Computed values

Calculations on LaBeN2 in I-42d with r²SCAN yield an average volume per atom of 12.1 Å3/atom.

With r2SCAN+rVV10, we obtain for RbAuTe in Pmma an effective mass of electrons of 0.41 m_0.

With r²SCAN, we obtain for LuZnGe in P6_3/mmc a formation energy of -0.66 eV/atom.

With r²SCAN, we obtain for La3Au3Sb4 in I-43d an average volume per atom of 26.6 Å3/atom.

Calculations on Sc2BeZn3 in R-3m with linear response in PBEsol yield an electron-phonon mass enhancement parameter λ of 0.53.

Calculations on SbTeI in C2/m with r2SCAN+rVV10 yield a calculated Kane energy EP of the lowest direct interband transition of 1.19 eV.

With r2SCAN+rVV10, we obtain for Na3DyCl6 in P2_1/c a formation energy of -2.37 eV/atom.

Calculations on ZrOS in R-3m with HSE yield a calculated bandgap energy of 3.27 eV.